Computed values

When a Sb(0001) contact to monolayer WSe2 is calculated with r2SCAN+rVV10, the work of separation without relaxation is 0.258 J/m², the interfacial separation d_int is 3.53 Å, the contact work function is 4.21 eV and the vacuum level change (sheet-covered minus bare surface) is -0.0903 eV.